First-principles data

[mBEEF] RhAl₂Cu₂ in P4/m, -0.5% biaxial strain in the (001) plane (remark: doubtful: it relaxed to a cell whose proportions differ from the given one's by over 8%): volume = 12.6 Å³ per atom
[rev-vdW-DF2] MoReTe4 in Pmmn: formation energy = -0.04 eV per atom
[rev-vdW-DF2] 3R-Nb₂CS₂, +1.6% uniaxial strain along [11-20]: density of states within about 0.2 eV of the Fermi level = 0.328 states/eV per atom, energy relative to the unstrained cell = 3.045 meV/atom, uniaxial stress, positive in tension = 3.859 GPa
[DFT (PBEsol)] HgPbSe in P4/nmm (remark: doubtful): lattice constant c = 9.002 Å
[SevenNet-0 (machine-learned potential)] La₂Hf₂O₅Se₂ in I4/mmm, +1.5% biaxial strain in the (001) plane, other dimensions held: energy relative to the unstrained cell = 5.615 meV/atom, mean in-plane stress, positive in tension = 3.101 GPa
[rVV10] C₁₄H₁₀N₄O₄ in P-1: mean electron effective mass = 3.98 electron masses
[TASK] Hf3NbS8 in R-3m: calculated band gap = 0.00 eV
[hybrid DFT (HSE06)] ordered NaZnGe₀.₅Sn₀.₅ in P-6m2, on the lattice of Sr2Zn2GeSn: calculated band gap = 0.00 eV
[DFT (LDA)] Fe₄Pt₃Ni in Pmmm: density of states within about 0.2 eV of the Fermi level = 0.769 states/eV per atom, spin polarisation near the Fermi level = -15.04 %, largest spin moment on one atom = 2.721 μB
[MACE-MPA-0+D3(BJ) (machine-learned potential)] LaSc₃S₆ in Imm2: volume = 21.8 Å³ per atom
[DFT (r2SCAN)] MgTiTe₂ in P6₃/mmc, on the lattice of MgZrTe2: bulk modulus = 51 GPa
[hybrid DFT (HSE06)] Ga₂B₃N₅ in Cm, +1.5% biaxial strain in the (010) plane, other dimensions held: mean distance to the nearest neighbour = 1.652 Å, shortest distance from N to its first shell of neighbours = 1.560 Å, longest distance from N to its first shell of neighbours = 1.710 Å